Formula & Space group & System & Theory & Remark & P_min (q = 0), lowest principal value of the elastic dipole tensor Pij (P > 0 for expansion) [eV] & Median of the three elastic dipole tensor eigenvalues for the defect with charge 0 (positive when the crystal tends to expand) [eV] & Elastic dipole tensor, max. principal value (q = 0, > 0 for expansion) [eV] \\
\hline
wurtzite aluminium nitride & P63mc, no. 186 & Ag on the Al site (Ag(Al)), in its lowest form at each charge & HSE & not checked against measurements & 9.3 & 9.8 & 15.7 \\